a free-standing (001) film of 6 cation layers cut from monoclinic (P21/c) Hf0.5Zr0.5O2, Hf and Zr in alternate planes, 2×1 cell, bare, doped with 1 N for O and 1 F for O per 53 Å² cell, dopants in the second cation layer at the face with the lower vacuum level before doping by one-shot HSE06 on r²SCAN+rVV10 orbitals and geometries (remark: the same calculation in r2SCAN+rVV10 missed its lab check) -> dopant segregation energy with respect to the film centre (negative if favourable) -0.011 eV per N